First-principles data

a free-standing (100) film of 6 cation layers cut from α-PbO2-type (Pbcn) TiO2, indexed on a 4.5 × 5.5 × 4.9 Å cell, with 3 H2O taken up on each face per 27 Å² cell; PBEsol on r2SCAN+rVV10 geometries (remark: not checked against measurements; these methods wrongly put other TiO2 phases below rutile); relative energy (bulk P42/mnm rutile plus free H₂O at 0 K taken as zero): -160.8 meV per cation; energy of the bulk counterpart above bulk rutile (P42/mnm): -23.0 meV per cation